Simulation summary

Compound; Symmetry; System; Functional; Result; lab value
ReIrB2; P-6m2; no spin; DFT (r2SCAN); "mass density 15.73 g/cc; cohesive energy Ec 7.02 eV per atom; N(EF) 0.374 per eV per atom"; -
SrBi5O9; No. 1; -; r2SCAN+rVV10; "mass density 8.33 g/cc; E_hull (compound itself excluded from the hull) 95 meV per atom; cohesive energy Ec 4.18 eV per atom"; -
α-nickel(II) sulfide; -; -; DFT (r2SCAN); "mass density 5.37 g/cc; E_hull (compound itself excluded from the hull) -24 meV per atom; cohesive energy Ec 4.29 eV per atom"; "density 5.5 g/cm³ (NiAs type); NiS (phase not stated): cohesive energy 797 kJ/mol (heats of formation)"
AlB2-type NbB2; P6/mmm; no spin; DFT (r2SCAN); "mass density 6.87 g/cc; cohesive energy Ec 7.03 eV per atom; N(EF) 0.33 per eV per atom"; "NbB2 (P6/mmm): cohesive energy 480.3 kcal/mol, or 6.943 eV per atom (derived from the formation enthalpy); NbB2 (hexagonal, P6/mmm): density 7000 kg/m³"
AcCoNi4; No. 65; -; DFT (PBEsol); "mass density 10.08 g/cc; E_hull (compound itself excluded from the hull) 44 meV per atom; N(EF) 1.25 per eV per atom"; -
Co3In2P4; No. 115; -; r2SCAN+rVV10; "mass density 5.46 g/cc; E_hull (compound itself excluded from the hull) 300 meV per atom; cohesive energy Ec 3.96 eV per atom; N(EF) 0.52 per eV per atom"; -
Sr3AgNb3O11; No. 36; -; DFT (r2SCAN); "mass density 5.25 g/cc; cohesive energy Ec 6.19 eV per atom"; -
SrCaScO3Cl; No. 129; -; r2SCAN+rVV10; "mass density 3.87 g/cc; E_hull (compound itself excluded from the hull) 64 meV per atom; cohesive energy Ec 5.97 eV per atom"; -
Al2GeSiTe6; Cc; -; r2SCAN+rVV10; "mass density 4.61 g/cc; E_hull (compound itself excluded from the hull) 81 meV per atom; cohesive energy Ec 3.37 eV per atom"; -
ScW2Ge; No. 2; -; DFT (r2SCAN); "mass density 11.63 g/cc; E_hull (compound itself excluded from the hull) 64 meV per atom; cohesive energy Ec 6.34 eV per atom; N(EF) 0.43 per eV per atom"; -
NiCoIr2O6; Pmn21; -; r2SCAN+U; "mass density 9.26 g/cc; E_hull (compound itself excluded from the hull) 74 meV per atom; N(EF) 0.28 per eV per atom"; -
CaAl2TaS6; No. 2; -; DFT (r2SCAN); "mass density 3.65 g/cc; E_hull (compound itself excluded from the hull) 113 meV per atom; cohesive energy Ec 4.89 eV per atom"; -
Fe4GeO8; R3m; -; r2SCAN+U; "mass density 2.83 g/cc; E_hull (compound itself excluded from the hull) 232 meV per atom"; -
NiFeHTeO6; No. 4; -; r2SCAN+U; mass density 5.74 g/cc; -
CrFeAl; No. 156; -; DFT (r2SCAN); "mass density 5.86 g/cc; E_hull (compound itself excluded from the hull) 160 meV per atom; cohesive energy Ec 3.95 eV per atom; N(EF) 0.62 per eV per atom"; -
Cs4ScMg3Mn4Bi8; No. 131; -; DFT (r2SCAN); "mass density 5.95 g/cc; E_hull (compound itself excluded from the hull) 20 meV per atom; cohesive energy Ec 2.57 eV per atom; N(EF) 0.27 per eV per atom"; -